Simulation summary

DFT-r2SCAN predicts that the (001) surface of BaLu2O4 (Pnma) has a surface energy of 1.00 J/m². DFT-r2SCAN predicts that an orthorhombic Ho2PSe(001) slab (Pmmn, No. 59) has a surface energy of 0.95 J/m². r2SCANh predicts that monoclinic Mg4ZrTi5O16 (Cm, No. 8) has a net magnetic moment of 0.00 μB per atom. DFT-HSE06 predicts that orthorhombic CsCrO3Cl (Pnma, No. 62) has a calculated least direct gap of 4.37 eV. DFT-r2SCAN predicts that Mg3Ag2 (I4/mmm) has a net magnetic moment of 0.00 μB per atom. DFT-r2SCAN predicts that Nb4InC3 (P63/mmc) has a volume of 13.5 Å³ per atom. DFT-r2SCAN predicts that rhombohedral ZnMnSn2O6 (R3, No. 146) has a bulk modulus of 163 GPa. DFT-r2SCAN predicts that the (100) surface of YZr (Pbcm) (remark: on (100), next to Y) has a barrier to splitting adsorbed H2O in r2SCAN of 0.09 eV and a transition-state energy for splitting H2O in r2SCAN of -0.692 eV.